First-principles data

1. MnFeCoPd$_8$ [No. 8]: r²SCAN (remark: doubtful: it includes the strain energy of another functional's geometry) excess enthalpy over a mechanical mixture of C2/m Fe$_2$CoPd$_8$ and C2/m Mn$_2$CoPd$_8$ 1.419 meV per atom